First-principles data

crystal & symmetry & case & method & remark & quadrupole coupling eQVzz/h of ¹⁷O [MHz] & net spin on the atom (in its Voronoi cell) [electrons] \\
\hline
baddeleyite-type hafnium dioxide & - & complex of a N-for-O substitution and a Zr-for-Hf substitution, charge 0, spin 1/2, on the O site with 3 Hf at a mean 2.08 Å, about C1 symmetry, nucleus: O with 3 Hf at 2.04 to 2.14 Å, 2.8 Å from the atom with the most spin & r2SCAN on HSE06 geometries & this charge is never the stable one & -0.62 & 0.035 \\
alpha-Al2O3 & R-3c & Cl on O's site next to Si on Al's site, charge -1, spin 1/2, about C1 symmetry, nucleus: O with 3 Al at 1.83 to 1.94 Å and 1 Si at 1.84 Å, 1.84 Å from the atom with the most spin & r2SCAN on HSE06 geometries & - & -1.69 & 0.067 \\